{"compound": "Li2CdPb", "space_group": "Fm-3m, No. 225", "system": "neutral cadmium vacancy defect, Cd-rich conditions", "method": "r²SCAN", "unrelaxed defect formation energy [eV]": 0.59}